Task: estimate the r2SCAN meta-GGA result for MgZnAl₄O₈ [Amm2, #38] (remark: doubtful).
Answer: hole mass (harmonic mean over directions) 2.015 m_e

Task: estimate the DFT-LDA result for MgZnAgF₅ [Cmc2₁, #36] (remark: doubtful).
Answer: hole mass (harmonic mean over directions) 3.545 m_e

Task: estimate the r2SCAN meta-GGA result for CsRbCa₂H₆ [Fm3̄m, #225].
Answer: hole mass (harmonic mean over directions) 1.144 m_e, shear modulus (Hill average) 20.78 GPa, Young's modulus (Hill average) 48.97 GPa, energy of mixing from RbCaH3 and CsCaH3 in the Pm-3m structure 1.292 meV/atom, Poisson's ratio (Hill average) 0.178 and longitudinal speed of sound in a polycrystal 4.467 km/s

Q: What does r2SCAN meta-GGA give for Sr₄BiTe₂Br [I4/mmm, #139]?
A: The hole mass (harmonic mean over directions) is 0.457 m_e.